Computed values

When a free-standing (11-20) film of 6 cation layers cut from α (corundum, R-3c) Al2O3 (indexed on a 4.8 × 4.8 × 13.0 Å cell, with 5 H2O taken up on each face per 36 Å² cell) is calculated with one-shot HSE06 on r2SCAN+rVV10 orbitals and geometries (remark: not checked against measurements), the energy with respect to the bulk α phase (corundum, R-3c) and gas-phase H2O at 0 K is -84.9 meV per cation.